Computed values

At the HSE12s level, the (100) surface of Sc5SiTe4 in I4/m (9.1 Å film) shows an E_vac − E_F of 3.15 eV.

At the PET-OMat-S (machine-learned potential) level, the (100) surface of FeCoSn4 in I422 (12.6 Å film) shows a surface formation energy of 0.74 J m-2.

At the SCAN+rVV10 level, Bi2TeSeS in C2/m (remark: doubtful: it includes the strain energy of another functional's geometry) shows an E_mix (ref. Bi2Te2S and Bi2Se2S, both C2/m) of 2.736 meV/atom.

According to r²SCAN, tetragonal Sc2IrO6 in #136 has a D(E) averaged from about 0.4 eV below to about 0.4 eV above E_F of 0.585 states/eV per atom.

At the r²SCAN level, the neutral point defect V_Cd (site 4 of 5) in monoclinic ordered CdS0.8Se0.2 in #8 (30-atom cell) shows an avg. 1NN radial relaxation around the defect (+ outward, − inward) of -0.100 Å and a largest displacement of a host atom of 0.279 Å.

At the DD-PBE0 level, the neutral point defect V_Se (next to 2 Cd and 2 Zn) in tetragonal ordered Mg0.4Cd0.2Zn0.4Se in #119 (30-atom cell) shows a theoretical largest energy gap near the Fermi level of 2.656 eV and a theoretical ε(lowest unoccupied) − ε(highest occupied) of 2.656 eV.

According to GGA-PBEsol, the (010) surface of orthorhombic ordered In0.8Ga0.2Te in #71 (12.3 Å film) has an E_vac − E_F of 4.40 eV.

According to r2SCAN+rVV10, the (001) surface of orthorhombic ZrP2O7 in #58 (10.9 Å film) has a surface formation energy of 1.26 J m-2.

According to MS-B86bl, the (100) surface of tetragonal TiPdNiAu in #119 (5.8 Å film) has a D(E) averaged from about 0.2 eV below to about 0.2 eV above E_F of 0.906 states/eV per atom.

According to GGA-PBEsol, the neutral point defect V_N (site 3 of 3) in trigonal Ti2CN in #156 (48-atom cell, from the pure elements) has a formation enthalpy of 2.88 eV.

According to r2SCAN+rVV10, triclinic Pd3Bi2MnO8 in #2 has a D(E) averaged from about 0.4 eV below to about 0.4 eV above E_F of 0.167 states/eV per atom, a spin polarization near E_F of 13.70 % and a maximum local spin moment of 2.714 μ_B.

At the BLYP level, the (001) surface of orthorhombic Y3AlSe2 in #71 (12.7 Å film) (remark: doubtful: it includes the strain energy of another functional's geometry) shows a surface formation energy of 0.69 J m-2.

At the GGA-PBEsol level, the point defect In_Ge in hexagonal LaAuGe in #187 (1 in 12) shows a D(E) averaged from about 0.4 eV below to about 0.4 eV above E_F of 0.626 states/eV per atom.

According to PET-MAD-S 1.6 (machine-learned potential), the (10-10) surface of trigonal Ga6SbAs5 in #157 (18.2 Å film) has a surface formation energy of 0.59 J m-2.

At the SevenNet-0 (machine-learned potential) level, cubic NbIrPb in #216 shows a longitudinal sound velocity v_l (polycrystalline) of 3.625 km s⁻¹, a polycrystalline transverse sound velocity of 1.250 km s⁻¹ and a Θ_D (elastic) of 152.7 K.

According to PBE0, Cs2N3Br in P4/mbm has a theoretical largest energy gap near the Fermi level of 5.997 eV and a theoretical ε(lowest unoccupied) − ε(highest occupied) of 5.997 eV.